First-principles data

r2SCAN run on Pd2Cu [I4/mmm] finished: volume = 14 Å3/atom
HSE06 run on MgGeTeO₆ [P312] finished: volume = 11 Å3/atom
r2SCAN run on Hf₃SnN [Cmcm] finished: volume = 18 Å3/atom
r2SCAN run on La7ScNb24O72 [Cm] finished: volume = 14 Å3/atom
r2SCAN+rVV10 run on TlRe₃Se₄Cl₂ [P1̄] finished: volume = 24 Å3/atom
r2SCAN+U run on Li₁₂Fe₄(HPO₄)₃(NO₃)(PO₄)₄(OH) [P1] finished: volume = 10 Å3/atom
r2SCAN run on Ag₃V₄O₁₂ [P2/c] finished: volume = 14 Å3/atom
r2SCAN+U run on Ca₁₂Fe₄Al₄Zr₇GeSi₄O₄₈ [P1] finished: volume = 12 Å3/atom
r2SCAN+rVV10 run on Ti3SiO [Cmcm] finished: volume = 13 Å3/atom
r2SCAN run on Ti₂AlB₂ [P6̄m2] finished: volume = 12 Å3/atom
r2SCAN run on Ti₃TaIn₂ [P4/mmm] finished: volume = 19 Å3/atom
r2SCAN run on Pd₅Hg₃ [Cmmm] finished: volume = 17 Å3/atom
r2SCAN+rVV10 run on HfTa₂Te₆ [C2/m] finished: volume = 28 Å3/atom
r2SCAN run on Dy₂B₄O₉ [P1̄] finished: volume = 9 Å3/atom
r2SCANh run on PbMg₁₅Zn₈Se₁₆S₈ [P1] finished: volume = 24 Å3/atom
PBEsol run on UNbC₂ [R3̄m] finished: volume = 13 Å3/atom